Crystal, Space group, Case, Method, Density of states within about 0.4 eV of the Fermi level [states/eV per atom]
GeSi11C2, R3m, "O substituting for C (site 1 of 2), 1 in 6", BEEF-vdW, 0.164